Calculated properties

1. rhombohedral Ti₄Co₇Ge₃Si₃ [R3m, #160], Ge(Co)× (6-fold site), 34-atom supercell, referenced to the pure elements: MS0 (remark: doubtful: it includes the strain energy of another functional's geometry) E_form 4.48 eV
2. rhombohedral Sb₃Se₂ [R3̄m, #166], I(Se), 1/14 substitution: rVV10 density of states N(E) averaged over approximately EF ± 0.4 eV 0.524 states/eV per atom
3. rhombohedral HfSeH₂ [R3m, #160], Va(H)× (site 2 of 2), 32-atom supercell, referenced to the pure elements: LDA (remark: doubtful: it includes the strain energy of another functional's geometry) E_form 0.77 eV
4. CdZn6S7 [C2], Sb substituting for Zn (site 3 of 3), 1 in 12: GGA-PBEsol (remark: doubtful) theoretical widest gap in the density of states around EF 0.870 eV, theoretical E_LUMO − E_HOMO 0.000 eV
5. monoclinic ordered Mg₀.₅Hg₀.₅S (010) surface [Cm, #8], 4.1 Å thick film: PBEsol+D3 electron affinity 3.89 eV
6. Zr3Te2Se [Cmcm]: LDA (remark: doubtful: it includes the strain energy of another functional's geometry) E_f -1.06 eV atom⁻¹
7. rhombohedral titanium gallium carbide Ti₂GaC [R3m, #160]: r2SCAN+SOC density of states N(E) averaged over approximately EF ± 0.2 eV 0.294 states/eV per atom, mean Fermi velocity ⟨vF⟩ 4.814 10⁵ m/s
8. MgRh2NiC [P4/mmm], Ag substituting for Rh, 1 in 12: LDA (remark: doubtful: it includes the strain energy of another functional's geometry) substitutional energy 1.83 eV
9. monoclinic Au-Ag-In compound Au₅Ag₂In₃ (001) surface [C2/c, #15], 7.7 Å thick film: GGA-PBEsol work function φ 4.58 eV
10. monoclinic MgMnBi₂S₄Br₂ [C2/m, #12]: EV93 (remark: not the ground state) theoretical widest gap in the density of states around EF 1.485 eV, theoretical E_LUMO − E_HOMO 1.485 eV
11. Ba8CuGa2 [C2/m], (110) surface, 10.8 Å film: r2SCAN+SOC work function φ 2.26 eV
12. trigonal potassium copper cobalt hydride K₂CuCoH₆ [P3̄m1, #164]: SevenNet-l3i5 (machine-learned potential) shear modulus (VRH average) 14.29 GPa, aggregate Young's modulus Y (VRH) 36.06 GPa, elastic tensor component C11 38.72 GPa, elastic tensor component C12 12.02 GPa, elastic tensor component C13 7.84 GPa, elastic tensor component C33 115.7 GPa
13. monoclinic ordered InAs₀.₂₅P₀.₁₂₅Sb₀.₆₂₅ [Cm, #8]: PET-MAD-S 1.6+D3(BJ) (machine-learned potential) E_f -0.24 eV atom⁻¹
14. monoclinic ordered Sn₀.₅Ge₀.₅As₂Te₄ [C2/m, #12]: BEEF-vdW CBM effective mass 0.07 m_0
15. tetragonal Rh-Ni-Cu compound RhNiCu₆ [P4/mmm, #123], Li(Cu) (next to 8 Cu and 4 Rh), 1/24 substitution: GGA-PBEsol substitutional energy -0.25 eV
16. rhombohedral Ir₄SbAs₃S₄ [R3, #146]: GGA-PBEsol volume 16.6 Å³/atom
17. trigonal ordered Cs₀.₅K₀.₅ZnAs (112̄0) surface [P3̄m1, #164], 6.3 Å thick film: HSE electron affinity 2.49 eV
18. orthorhombic Cu₂ZnSnSe₂Te₂ [Fmm2, #42]: GGA-PBEsol density of states N(E) averaged over approximately EF ± 0.4 eV 0.182 states/eV per atom
19. ScNi9Ge2 [P4/mmm], Si substituting for Ge, 1 in 8: HSE density of states N(E) averaged over approximately EF ± 0.4 eV 0.471 states/eV per atom
20. VGe2 [P6222]: r²SCAN volume 14.4 Å³/atom
21. monoclinic Nb-Al compound Nb₂Al₃ [C2/m, #12]: MS1 (remark: doubtful: it includes the strain energy of another functional's geometry) E_f -0.31 eV atom⁻¹
22. rhombohedral LiFeHfTiO₆ [R3, #146]: GGA-PBEsol shear modulus (VRH average) 56.98 GPa, aggregate Young's modulus Y (VRH) 150.8 GPa, elastic tensor component C11 268.8 GPa, elastic tensor component C12 128.7 GPa, elastic tensor component C13 74.54 GPa, elastic tensor component C33 210.2 GPa
23. UBi2O6 [P-3m1]: HISS theoretical VBM–CBM gap 3.93 eV
24. Pd3Ge4 [R-3m], (11-20) surface, 5.9 Å film: HSE density of states N(E) averaged over approximately EF ± 0.2 eV 0.327 states/eV per atom
25. Sc5Ge3 [P63/mcm], Na substituting for Sc (15-fold site), 1 in 20: HSE substitutional energy 2.03 eV
26. rhombohedral sodium silver aluminum fluoride NaAg₂AlF₆ [R3̄, #148], Hᵢ×, 30-atom simulation cell: LMBJ total magnetization of the cell 1 μ_B, maximum site-projected spin moment 0.262 μ_B
27. monoclinic ordered InSn₀.₅Ge₀.₅Te₂ [P2/m, #10], Ge(In)× (site 2 of 2), 32-atom simulation cell: HSE density of states N(E) averaged over approximately EF ± 0.4 eV 0.324 states/eV per atom
28. tetragonal Ag-Cu-Sn compound AgCuSn (100) surface [I4/mmm, #139], 4.1 Å thick film: BEEF-vdW (remark: doubtful: the cells may differ in a second way, such as a distortion that only some of them made, so their differences needn't come from the stated change) density of states N(E) averaged over approximately EF ± 0.2 eV 0.501 states/eV per atom
29. tetragonal Pd₇ZnAs₂Te₂ [I4/mmm, #139], Te(As)×, 24-atom simulation cell: r2SCAN+rVV10 density of states N(E) averaged over approximately EF ± 0.4 eV 0.385 states/eV per atom
30. trigonal HfZrCN [P3m1, #156]: r2SCAN+SOC density of states N(E) averaged over approximately EF ± 0.4 eV 0.221 states/eV per atom
31. monoclinic silver rhodium fluoride AgRhF₄ [P2₁/c, #14]: HSE theoretical widest gap in the density of states around EF 2.278 eV, theoretical E_LUMO − E_HOMO 2.278 eV
32. trigonal ordered Cd₀.₂₅Zn₀.₇₅S₀.₇₅Te₀.₂₅ [P3m1, #156], Va(Zn)× (site 3 of 6), 48-atom simulation cell: r²SCAN average outward displacement of the defect's nearest neighbors 0.063 Å, largest atomic shift in the host crystal 0.222 Å